formula; symmetry; case; method; εs
KF2H; No. 166; -; PBEsol; 4.5
LiF2H; No. 166; ε_biax = +3% in the (11-20) plane; PBEsol; 9.5